{"compound": "Hg₃PClI₂", "space_group": "Pm, monoclinic", "method": "PBEsol", "effective mass of electrons [m_0]": 0.13}
{"compound": "VMoIrRh", "space_group": "Pmmm, orthorhombic", "method": "WC", "N(E) within ~0.2 eV of EF [states/eV per atom]": 0.864, "avg. Fermi velocity vF [10⁵ m/s]": 5.024}